Computed values

Pm-3m LaZn(110) on P213 RuSi(110) was studied in r2SCAN+rVV10 (remark: this method failed a lab check: work of separation), where its work of separation equals 3.16 J/m².
Within r2SCAN+rVV10, a bilayer with PbI$_{2}$ on top of SnSe$_{2}$ is found to have a binding energy of 10.1 meV/Å², a spacing of 3.58 Å and an interface dipole of -0.0792 eV.